DFT results

CAM-B3LYP predicts that Se (C2221) (+1% axial strain in the [100] direction) has a calculated band gap of 4.37 eV. Experiment gives unstrained Se (hexagonal, P3121) a band gap of 1.74 eV (300 K).
DFT-PBEsol gives Zr6C (P-31m) a bulk modulus B of 107 GPa.
rVV10 gives C10H8Br2F2Sb2Pt (P-1) a bulk modulus B of 17 GPa.
DFT-PBEsol predicts that Te4Zr5 (I4/m) (-4.5% (001) biaxial strain, out-of-plane dimension fixed) has a calculated band gap of 0.00 eV.
DFT-HSE06 gives C6Np (P4/mmm) (remark: not the ground state) a max. atomic spin moment ms of 3.616 μB.
PET-OMat-S (machine-learned potential) predicts that Lu2Mg5Pr (I4/mmm) has an E_f of -0.06 eV per atom.
SevenNet-0 (machine-learned potential) predicts that MgPd6Ta (P4/mmm) has a V/N of 15.7 Å³ per atom.
DFT-PBEsol gives KLaO6Sn2 (P4/mmm) an elastic stiffness constant C33 of 300.6 GPa, an elastic stiffness constant C44 of 76.71 GPa, a Poisson's ratio (Voigt–Reuss–Hill average) of 0.264, a vL (polycrystal) of 6.573 km s⁻¹, a polycrystalline transverse sound velocity of 3.720 km s⁻¹ and a Debye temperature from elastic constants of 518.5 K.
DFT-PBEsol predicts that Al6NbTa (Cmmm) has a calculated band gap of 0.00 eV.
SCAN gives Cu2GeS2Te2Zn (C2) ((001) plane strained biaxially by +2.4%) a calculated minimum direct energy gap of 0.223 eV.
DFT-PBEsol predicts that AlAs2B4Sb3 (R3m) (+2.25% axial strain in the [11-20] direction) (remark: doubtful: the cells may differ in a second way, such as a distortion that only some of them made, so their differences needn't come from the stated change) has a density of states N(E) averaged over approximately EF ± 0.2 eV of 0.245 states/eV per atom, a strain energy per atom of 3.462 meV atom⁻¹ and a uniaxial normal stress (compression negative) of 3.304 GPa.
DFT-PBEsol gives InO3Sn (P-31m) a mh* (harmonic average over directions) of 0.780 m_0, a Hill-averaged shear modulus GH of 28.51 GPa, a Young's modulus (Voigt–Reuss–Hill average) of 77.07 GPa, an elastic stiffness constant C11 of 161.0 GPa and an elastic stiffness constant C12 of 67.58 GPa.
DFT-r2SCAN gives Cr4Nb5W (P4/mmm) a softest optical mode frequency at q = 0 (negative if unstable) of 38.41 cm⁻¹.
DFT-r2SCAN gives CoGe2Ir2PtSi6 (Pm) (-3% (001) biaxial strain, out-of-plane dimension fixed) (remark: doubtful) a strain energy per atom of 34.11 meV atom⁻¹.
DFT-HSE06 predicts that Mn2NbTe6 (C2/m) ((010) plane strained biaxially by -1.6%) has a total magnetic moment per atom of 0.66 Bohr magnetons per atom.
DFT-PBEsol gives BaFeLa2S5 (I4/mcm) (AFM, alternating (101) planes) a calculated band gap of 0.00 eV.